Computed values

[harmonic transition-state theory on optB88-vdW//rev-vdW-DF2] reaction Ru(C6H6)(chd)* → Ru(cyclo[CH2CHCHCHCHCH])(C6H6)* + H* on Al-terminated RuAl(100) precovered with 16.1 H per nm², 1.61 nm² cell, chd: 1,3-cyclohexadiene (remark: the same calculation in rev-vdW-DF2 missed its lab check on clean surfaces' barriers; any barrier to entering the layer is left out; DFT didn't follow the whole path; may be too fast, as any rise to the separated fragments isn't counted): log10 of the reaction probability per collision from the gas (300 °C, if the layer doesn't block it) = -5.3
[one-shot HSE06 on r²SCAN+rVV10 orbitals and geometries] freestanding Hf0.5Zr0.5O2 membrane with (100) faces and 6 cation layers, derived from the polar oIII polymorph (Pca2_1), clean slab, polar axis along c, alternating Hf/Zr layers, in-plane lattice constants optimized, areas and face polarity labels taken from the as-cut slab (remark: not checked against measurements; the film left that phase as it relaxed, and what it became depends on the search): excess energy per surface area (mean of both faces, relative to the crystal) = 0.864 J/m², energy relative to the bulk monoclinic (P21/c) phase = 295.3 meV per cation